According to r2SCAN with a full core hole, an O atom (neighbours Ga at 1.85 Å (which has 4 O), Ga at 1.96 Å (4 O), Zn at 2.00 Å (4 O); 2.29 Å from the defect) at an O vacancy (charge +2; the missing O was bonded to 1 In, 1 Ga and 1 Zn; nearest metals In at 1.9 Å, Zn at 2.0 Å, Ga at 2.5 Å, Ga at 3.1 Å and Ga at 3.3 Å) in melt-quenched amorphous InGaZnO4 (quench rate 270 K/ps) (convolved with a 1 eV broadening function, energies calibrated on the observed peak of ZnO) (remark: such values missed their lab check; a learned potential made the glass) has an E_peak (O K-edge XAS, peak 5 of 5) of 546.9 eV.